| compound | system | method | remark | result |
|---|---|---|---|---|
| clean NiAl(110) | reaction [C4H9S]* + Hf(NMe2)4 → NMe2* + [C4H9S]Hf(NMe2)3 (Hf(NMe2)4 = tetrakis(dimethylamido)hafnium) at a full inhibitor layer of butanethiol (bound by BuSH → C4H9S* + ½ H2; 6.5 per nm²), less one molecule per cell,, 0.92 nm² cell, gas at 10 Pa | transition-state theory on r2SCAN+rVV10 | not checked against measurements; a lower path may exist; a surface atom is drawn up, over an unknown barrier; an inhibitor lifts off the surface, over an unknown barrier; from a constrained structure, not a true saddle; the final products' energy is unknown; the reference layer relaxed to a lower form; with estimated vibrations | log10(r_net / s⁻¹) per site at 150 °C, competing reactions neglected -40.2; log10(r_net / s⁻¹) per site at 250 °C, competing reactions neglected -33.8; log10(r_net / s⁻¹) per site at 350 °C, competing reactions neglected -29.4 |
| pristine Ru(0001) | reaction HfI4 → HfI3* + I* at a full inhibitor layer of bis(dimethylamino)dimethylsilane (bound by SiMe2(NMe2)2 → SiC6H17N2* + ½ H2; 1.9 per nm²), less one molecule per cell,, 1.57 nm² cell, gas at 10 Pa | transition-state theory on r2SCAN+rVV10 | not checked against measurements; from a constrained structure, not a true saddle; no saddle was found; the product can fall back, so it assumes a further step that takes 1 s; with estimated vibrations | log10(r_net / s⁻¹) per site at 150 °C, competing reactions neglected 2.3; log10(r_net / s⁻¹) per site at 250 °C, competing reactions neglected 2.0; log10(r_net / s⁻¹) per site at 350 °C, competing reactions neglected 1.8 |
| bare Cu(111) | reaction SiMe2Cl2 → C2H5Cl2Si* + H* (by C-H scission; SiMe2Cl2 = dichlorodimethylsilane), 0.88 nm² cell, gas at 10 Pa | transition-state theory on optB88-vdW//r2SCAN+rVV10 | r2SCAN+rVV10 missed its lab check on sticking probabilities; assumes that the H is carried off; with estimated vibrations | log10(r_net / s⁻¹) per site at 150 °C, competing reactions neglected -12.1; log10(r_net / s⁻¹) per site at 250 °C, competing reactions neglected -9.7; log10(r_net / s⁻¹) per site at 350 °C, competing reactions neglected -8.1; log10(r_net / s⁻¹) per site at 450 °C, competing reactions neglected -6.8 |
| amorphous Ta2O5 with adsorbed O-MoH(C5H5)2* (OH density 4.7 per nm²) from the reaction of molybdenocene dihydride with O-H* that releases H2 | reaction MoH(C5H5)2* + H2 → MoH2(C5H5)2* + H* (with that H on an atom that held the fragment, and then MoC10H12 leaves to the gas), 1.27 nm² cell, gas at 10 Pa | transition-state theory on HSE06-D3(BJ)//r2SCAN+rVV10 | not checked against measurements; a lower path may exist; an upper limit; one patch of a glass that a learned potential made; the precursor's own reaction is doubtful; the slab has a lower form | log10(r_net / s⁻¹) per site at 150 °C, competing reactions neglected -8.8; log10(r_net / s⁻¹) per site at 250 °C, competing reactions neglected -6.4; log10(r_net / s⁻¹) per site at 350 °C, competing reactions neglected -4.8; log10(r_net / s⁻¹) per site at 450 °C, competing reactions neglected -3.6 |
| amorphous SiO2 with 4.1 OH/nm² | reaction O-H* + CoCp(CO)2 → O-Co(CO)2* + CpH (CoCp(CO)2 = dicarbonyl(cyclopentadienyl)cobalt) at a full inhibitor layer of bis(dimethylamino)dimethylsilane (bound by SiMe2(NMe2)2 + H* → SiC4H12N* + C2H7N; 2.1 per nm²), less one molecule per cell,, 1.45 nm² cell, gas at 10 Pa | transition-state theory on rev-vdW-DF2//r2SCAN+rVV10 | not checked against measurements; one patch of a glass that a learned potential made; the reference layer relaxed to a lower form; the slab has a lower form; with estimated vibrations | log10(r_net / s⁻¹) per site at 150 °C, competing reactions neglected -18.1; log10(r_net / s⁻¹) per site at 250 °C, competing reactions neglected -14.7; log10(r_net / s⁻¹) per site at 350 °C, competing reactions neglected -12.4 |
| bare W(110) | reaction Hf(NMe2)4 → Hf(NMe2)3* + NMe2* (Hf(NMe2)4 = tetrakis(dimethylamido)hafnium) at a full inhibitor layer of (dimethylamino)dimethyl(octyl)silane (bound by SiMe2(nOct)(NMe2) → SiC11H26N* + CH3*; 1.3 per nm²), 1.48 nm² cell, gas at 10 Pa | transition-state theory on rev-vdW-DF2//r2SCAN+rVV10 | not checked against measurements; a product has no bond to the surface, and might desorb; an unconfirmed saddle; includes a rearrangement of the surface; its electronic state is in doubt; the inhibitors move aside, over an unknown barrier; the product can fall back, so it assumes a further step that takes 1 s; with estimated vibrations | log10(r_net / s⁻¹) per site at 150 °C, competing reactions neglected -23.8; log10(r_net / s⁻¹) per site at 250 °C, competing reactions neglected -20.6; log10(r_net / s⁻¹) per site at 350 °C, competing reactions neglected -19.0 |
| β-Si3N4(0001) with 6.0 OH and 6.0 NH per nm², carrying the product of Mo(cht)(CO)3 → Mo(cht)(CO)2* + CO | reaction Mo(cht)(CO)2* + H2 → Mo(cht)(CO)2(H2) (which leaves the surface), 1.50 nm² cell, gas at 10 Pa | transition-state theory on optB88-vdW//r2SCAN+rVV10 | not checked against measurements; the precursor's own reaction is doubtful; the slab has a lower form | log10(r_net / s⁻¹) per site at 150 °C, competing reactions neglected -4.0; log10(r_net / s⁻¹) per site at 250 °C, competing reactions neglected -2.5; log10(r_net / s⁻¹) per site at 350 °C, competing reactions neglected -1.5; log10(r_net / s⁻¹) per site at 450 °C, competing reactions neglected -0.7 |
| amorphous HfO2 with 6.7 OH/nm² | reaction O-H* + Hf(NMe2)4 → O-Hf(NMe2)3* + HNMe2 (Hf(NMe2)4 = tetrakis(dimethylamido)hafnium) at a full inhibitor layer of benzotriazole (bound by benzotriazole + OH* → C6H4N3* + H2O; 4.2 per nm²), less one molecule per cell,, 1.19 nm² cell, gas at 10 Pa | transition-state theory on rev-vdW-DF2//r2SCAN+rVV10 | not checked against measurements; a lower path may exist; a surface atom is drawn up, over an unknown barrier; an unconfirmed saddle; one patch of a glass that a learned potential made; with estimated vibrations | log10(r_net / s⁻¹) per site at 150 °C, competing reactions neglected -25.6; log10(r_net / s⁻¹) per site at 250 °C, competing reactions neglected -21.8; log10(r_net / s⁻¹) per site at 350 °C, competing reactions neglected -19.1 |
| amorphous MoO3 surface bearing 4.1 OH groups per square nanometer, a model of the native oxide on Mo metal | reaction [C5H5N]* + Ru(tmm)(CO)3 → [C5H5N]Ru(tmm)(CO)2* + CO (Ru(tmm)(CO)3 = tricarbonyl(trimethylenemethane)ruthenium) at a full inhibitor layer of pyridine (bound by pyridine → C5H4N* + H*; 2.0 per nm²), 1.46 nm² cell, gas at 10 Pa | transition-state theory on r2SCAN+rVV10 | not checked against measurements; a structure isn't fully relaxed; from a constrained structure, not a true saddle; one patch of a glass that a learned potential made; with estimated vibrations | log10(r_net / s⁻¹) per site at 150 °C, competing reactions neglected -18.9; log10(r_net / s⁻¹) per site at 250 °C, competing reactions neglected -15.4; log10(r_net / s⁻¹) per site at 350 °C, competing reactions neglected -13.0 |
| amorphous TiO2 (4.1 OH/nm²) after O-H* + RuCp2 → O-Ru(C5H5)* + CpH | reaction Ru(C5H5)* + H2 → RuH* + CpH, 1.46 nm² cell, gas at 10 Pa | transition-state theory on optB88-vdW//r2SCAN+rVV10 | not checked against measurements; a higher saddle may lie on the way; a structure isn't fully relaxed; includes a rearrangement of the surface; one patch of a glass that a learned potential made; the adsorbed and transition states count from slightly different forms of the surface; the reference surface relaxed to a lower form; with estimated vibrations | log10(r_net / s⁻¹) per site at 150 °C, competing reactions neglected -27.8; log10(r_net / s⁻¹) per site at 250 °C, competing reactions neglected -21.2; log10(r_net / s⁻¹) per site at 350 °C, competing reactions neglected -16.7; log10(r_net / s⁻¹) per site at 450 °C, competing reactions neglected -13.5 |
| pristine Pt(111) | reaction Hf(NMe2)4 → Hf(NMe2)3* + NMe2* (Hf(NMe2)4 = tetrakis(dimethylamido)hafnium) at a full inhibitor layer of butanal (bound by butanal → C4H7O* + ½ H2; 5.4 per nm²), less one molecule per cell,, 1.67 nm² cell, gas at 10 Pa | transition-state theory on optB88-vdW//r2SCAN+rVV10 | not checked against measurements; from a constrained structure, not a true saddle; the final products' energy is unknown; the reference layer relaxed to a lower form; with estimated vibrations | log10(r_net / s⁻¹) per site at 150 °C, competing reactions neglected -30.0; log10(r_net / s⁻¹) per site at 250 °C, competing reactions neglected -25.7; log10(r_net / s⁻¹) per site at 350 °C, competing reactions neglected -22.7 |
| wurtzite CoO(0001) with 5.7 bridging OH per nm² (a model of cobalt's native oxide) | reaction C4H12NOSi* + H2 → C4H13NOSi + H* at a full inhibitor layer of bis(dimethylamino)dimethylsilane (bound by SiMe2(NMe2)2 + H* → SiC4H12N* + C2H7N; 2.8 per nm²), 1.40 nm² cell, gas at 10 Pa | transition-state theory on optB88-vdW//r2SCAN+rVV10 | r2SCAN+rVV10 missed its lab check on layers' densities and losses; this method nearly closes the oxide's gap | log10(r_net / s⁻¹) per site at 150 °C, competing reactions neglected -6.9; log10(r_net / s⁻¹) per site at 250 °C, competing reactions neglected -3.9; log10(r_net / s⁻¹) per site at 350 °C, competing reactions neglected -2.5; log10(r_net / s⁻¹) per site at 450 °C, competing reactions neglected -1.7 |
| clean NiSi(010) (Pnma setting, b the shortest axis) | reaction C4H9S* → C4H9* + S* at a full inhibitor layer of butanethiol (bound by BuSH → C4H9S* + H*; 4.4 per nm²), 1.13 nm² cell | transition-state theory on r2SCAN+rVV10 | this method missed its lab check on layers' densities and losses; a lower path may exist; the loss may only thin the layer; the product can fall back, so it assumes a further step that takes 1 s; the products may lie far above their lowest places; the slab has a lower form; with estimated vibrations | log10(r_net / s⁻¹) per site at 150 °C, competing reactions neglected -0.5; log10(r_net / s⁻¹) per site at 250 °C, competing reactions neglected -0.4; log10(r_net / s⁻¹) per site at 350 °C, competing reactions neglected -0.3; log10(r_net / s⁻¹) per site at 450 °C, competing reactions neglected -0.3 |
| clean TiN(100) | reaction Ru(EtCp)2 → C14H17Ru* + H* (by C-H scission, on the surface's metal atoms; Ru(EtCp)2 = bis(ethylcyclopentadienyl)ruthenium) at a full inhibitor layer of octylphosphonic acid (bound by OctPO3H2 → PC8H18O3* + ½ H2; 5.0 per nm²), 1.78 nm² cell, gas at 10 Pa | transition-state theory on rev-vdW-DF2//r2SCAN+rVV10 | not checked against measurements; from a constrained structure, not a true saddle; its electronic state is in doubt; the final products' energy is unknown; with estimated vibrations | log10(r_net / s⁻¹) per site at 150 °C, competing reactions neglected -37.7; log10(r_net / s⁻¹) per site at 250 °C, competing reactions neglected -30.7; log10(r_net / s⁻¹) per site at 350 °C, competing reactions neglected -25.9 |
| amorphous InGaZnO4 with 6.9 OH/nm² | reaction O-H* + Hf(MeCp)2Me(OMe) → O-Hf(MeCp)2(OMe)* + CH4 (Hf(MeCp)2Me(OMe) = methoxo(methyl)bis(methylcyclopentadienyl)hafnium), 1.16 nm² cell, gas at 10 Pa | transition-state theory on r2SCAN+rVV10 | this method missed its lab check on sticking probabilities; one patch of a glass that a learned potential made; the slab has a lower form | log10(r_net / s⁻¹) per site at 150 °C, competing reactions neglected 4.1; log10(r_net / s⁻¹) per site at 250 °C, competing reactions neglected 3.9; log10(r_net / s⁻¹) per site at 350 °C, competing reactions neglected 2.7; log10(r_net / s⁻¹) per site at 450 °C, competing reactions neglected 1.6 |
| bare Mo(110) | reaction [O]* + Mo(cht)(CO)3 → [O]Mo(cht)(CO)2* + CO (Mo(cht)(CO)3 = tricarbonyl(cycloheptatriene)molybdenum) at a full inhibitor layer of acetic acid (bound by AcOH → C2H3O* + O* + ½ H2; 3.9 per nm²), 1.54 nm² cell, gas at 10 Pa | transition-state theory on r2SCAN+rVV10 | not checked against measurements; a spectator ligand has slipped on or left its metal; from a constrained structure, not a true saddle; with estimated vibrations | log10(r_net / s⁻¹) per site at 150 °C, competing reactions neglected -10.6; log10(r_net / s⁻¹) per site at 250 °C, competing reactions neglected -8.5; log10(r_net / s⁻¹) per site at 350 °C, competing reactions neglected -7.3 |
| Cu2O(100) with 5.6 bridging OH per nm² (a model of copper's native oxide) | reaction butanal → butanal* (bound by its C and its O, with one of the surface's OH pulled off it and onto the C), 1.43 nm² cell, gas at 10 Pa | transition-state theory on HSE06-D3(BJ)//r2SCAN+rVV10 | r2SCAN+rVV10 missed its lab check on sticking probabilities; the product can fall back, so it assumes a further step that takes 1 s | log10(r_net / s⁻¹) per site at 150 °C, competing reactions neglected -5.4; log10(r_net / s⁻¹) per site at 250 °C, competing reactions neglected -6.6; log10(r_net / s⁻¹) per site at 350 °C, competing reactions neglected -7.8; log10(r_net / s⁻¹) per site at 450 °C, competing reactions neglected -8.8 |
| Si0.5Ge0.5(100), with OH on each dimer's Si and H on its Ge, on alternate sides of the row | reaction O-H* + Hf(NMe2)4 → O-Hf(NMe2)3* + HNMe2 (Hf(NMe2)4 = tetrakis(dimethylamido)hafnium) at a full inhibitor layer of (dimethylamino)trimethylsilane (bound by SiMe3(NMe2) + H* → SiC3H9* + C2H7N; 3.3 per nm²), less one molecule per cell,, 1.22 nm² cell, gas at 10 Pa | transition-state theory on r2SCAN+rVV10 | not checked against measurements; from a constrained structure, not a true saddle; one random arrangement of the alloy; with estimated vibrations | log10(r_net / s⁻¹) per site at 150 °C, competing reactions neglected -0.8; log10(r_net / s⁻¹) per site at 250 °C, competing reactions neglected -1.9; log10(r_net / s⁻¹) per site at 350 °C, competing reactions neglected -2.6 |
| amorphous Al2O3 with 7.2 OH/nm² | reaction O-H* + GaCl3 → O-GaCl2* + HCl at a full inhibitor layer of aniline (bound by aniline + OH* → C6H6N* + H2O; 4.5 per nm²), less one molecule per cell,, 1.11 nm² cell, gas at 10 Pa | transition-state theory on HSE06-D3(BJ)//r2SCAN+rVV10 | not checked against measurements; one patch of a glass that a learned potential made; the slab has a lower form; with estimated vibrations | log10(r_net / s⁻¹) per site at 150 °C, competing reactions neglected 3.3; log10(r_net / s⁻¹) per site at 250 °C, competing reactions neglected 3.1; log10(r_net / s⁻¹) per site at 350 °C, competing reactions neglected 2.4 |
| amorphous WO3 with 4.1 OH per nm² (a model of tungsten's native oxide) | reaction O-[C5H13O2Si]* + HfCl4 → O-HfCl3* + [C5H13O2Si]Cl at a full inhibitor layer of trimethoxy(propyl)silane (bound by Si(nPr)(OMe)3 + H* → SiC5H13O2* + CH4O; 2.0 per nm²), less one molecule per cell,, 1.46 nm² cell, gas at 10 Pa | transition-state theory on optB88-vdW//r2SCAN+rVV10 | not checked against measurements; a higher saddle may lie on the way; an unconfirmed saddle; one patch of a glass that a learned potential made; the by-product is still bonded; with estimated vibrations | log10(r_net / s⁻¹) per site at 150 °C, competing reactions neglected -18.3; log10(r_net / s⁻¹) per site at 250 °C, competing reactions neglected -12.3; log10(r_net / s⁻¹) per site at 350 °C, competing reactions neglected -9.1 |
| model Ru native oxide: disordered RuO2 overlayer on Ru(0001), 3.8 OH per nm² | reaction O-H* + Mo(NMe2)4 → O-Mo(NMe2)3* + HNMe2 (Mo(NMe2)4 = tetrakis(dimethylamido)molybdenum), 1.57 nm² cell, gas at 10 Pa | transition-state theory on rev-vdW-DF2//r2SCAN+rVV10 | this method missed its lab check on sticking probabilities; a lower path may exist; includes a change of the surface's moments; includes a rearrangement of the surface; its electronic state is in doubt; one patch of a glass that a learned potential made | log10(r_net / s⁻¹) per site at 150 °C, competing reactions neglected 4.2; log10(r_net / s⁻¹) per site at 250 °C, competing reactions neglected 4.1; log10(r_net / s⁻¹) per site at 350 °C, competing reactions neglected 4.1; log10(r_net / s⁻¹) per site at 450 °C, competing reactions neglected 4.1 |